[r2SCAN meta-GGA] TaB₂ contact to GaSb (110): interfacial energy = 1.13 J m⁻²
[r2SCAN+rVV10] Rh (111)/SnO₂ (110) (rutile type) interface (remark: this method failed a lab check: a work of adhesion's change between two substrates): work of separation (WoS) = 1.89 J m⁻², W_adh (upper limit 2 × metal surface energy) = 1.89 J m⁻², contact angle = 107 °
[r2SCAN+rVV10] F-43m BN(110) on Fm-3m Pt(100) (remark: this method missed its lab check): bulk static dielectric constant of the film material along the film normal = 6.94, clamped-ion bulk permittivity of the film material in the film thickness direction = 4.47
[r2SCAN meta-GGA] TiN on GaN(000-1): interfacial energy = 1.14 J m⁻²
[r2SCAN+rVV10] Cu₂SiS₃ (010) [Cc]/Y₃TaO₇ (100) [C222₁] interface: work of interfacial separation = 1.13 J m⁻², d_min (film–substrate) = 1.64 Å, potential step due to the interface dipole = 2.16 eV
[r2SCAN+rVV10] LaPt₂ (100) [Fd3̄m]/Ir₃Si₄ (100) [Pnma] interface: work of interfacial separation = 3.25 J m⁻², d_min (film–substrate) = 2.29 Å, contact potential difference = -0.49 eV
[r2SCAN+rVV10] I41/amd Sn(100) on I-42d AgGaSe2(101): d_min (film–substrate) = 2.75 Å, potential step due to the interface dipole = -0.74 eV
[r2SCAN with HSE06 band edges] TaCr2 on InP(001) (remark: this method failed its lab check): n-type SBH = 0.51 eV, p-type SBH = 0.83 eV
[r2SCAN+rVV10] BaTiF₆ (112̄0) [R3̄m]/AlAs (110) [F4̄3m] interface: work of interfacial separation = 0.41 J m⁻², d_min (film–substrate) = 1.71 Å, potential step due to the interface dipole = -0.96 eV
[r2SCAN+rVV10] TaRu (101) [P4/mmm]/GaP (110) [F4̄3m] interface (remark: this method failed a lab check: work of separation): work of interfacial separation = 2.78 J m⁻²
[HSE06 + SOC] Al₀.₆₂₅In₀.₃₇₅P/Ga₀.₅₆₂₅In₀.₄₃₇₅P on GaAs(110): CBM of Ga0.5625In0.4375P relative to Al0.625In0.375P = 0.065 eV, VBM of Al0.625In0.375P relative to Ga0.5625In0.4375P = -0.316 eV, calculated Eg(In₀.₃₇₅Al₀.₆₂₅P) = 2.192 eV, calculated Eg(In₀.₄₃₇₅Ga₀.₅₆₂₅P) = 1.942 eV
[r2SCAN+rVV10] Fm-3m PtSn2(110) on P-3m1 PtSe2(0001): work of interfacial separation = 0.54 J m⁻², d_min (film–substrate) = 2.56 Å, contact potential difference = -0.37 eV